Simulation summary

Compound	Symmetry	Case	measured	Functional	Remark	Static εr
Mg2Ge3O8	C2/m	-	-	PBEsol	-	10
cubic BAs	F-43m	at 3 GPa	-	r2SCAN+D4	-	9
YScCO	P63mc	on the lattice of YAlCO	-	PBEsol	-	17
orthorhombic TaLi3Se2Te2	No. 35	uniaxial strain ∥ [010]: +0.75%	-	r2SCAN	-	5
monoclinic CdTlNaSe2	No. 12	-	-	PBEsol	doubtful	17
orthorhombic ordered Cd0.5Mg0.5S0.5Te0.5	No. 25	-2.25% biaxial strain parallel to (100), zero out-of-plane strain	-	PBEsol	doubtful	9
rhombohedral Ba2NF	No. 166	at p = 6 GPa	-	PBEsol	doubtful	215
orthorhombic HgCa2F6	No. 71	-1.2% (001) biaxial strain	-	PBEsol	-	9
tetragonal TlCs4Br5	No. 79	+0.5% (001) biaxial strain	-	PBEsol	-	9
NaCaLaBr6	P3	-	-	r2SCAN	-	12
rhombohedral AgCaBaNaBr6	No. 146	-	-	r2SCAN	-	7
Cs5CuO2Te	P4/mmm	at 1 GPa	-	r2SCAN+D3(BJ)-ATM	doubtful	9
Mg2Zn3S5	I-4m2	on the lattice of Mg2Zn3Se5	-	PBEsol	-	10
monoclinic ZrLi2RbKTe4	No. 3	-	-	r2SCAN	-	10
tetragonal Fr2AsOClF4	No. 107	-	-	r2SCAN	-	8
orthorhombic ordered In0.2Al0.8Sb0.2As0.8	No. 44	+0.5% (001) biaxial strain	-	r2SCAN	-	11
MgLaLuSiO6	R3	-	-	PBEsol	-	20
BaYCuSe3	Cmcm	-1% biaxial strain in the (001) plane	-	PBEsol	doubtful	16
monoclinic Rb2HOBr	No. 11	uniaxial strain ∥ [001]: +1%	-	r2SCAN	-	6
rhombohedral In2Zn2MgO6	No. 160	-	-	PBEsol	doubtful	13
trigonal LaH2I	No. 164	-	-	LDA	-	9
orthorhombic AgLi3Ba4As4	No. 44	-	-	r2SCAN	doubtful	22
rhombohedral potassium niobate	No. 160	-	KNbO3 (Amm2): static permittivity = 700 (293 K, approximate value)	PBEsol	-	44
wurtz-stannite copper zinc silicon sulfide	-	uniaxial strain ∥ [001]: +0.75%	-	r2SCAN	-	9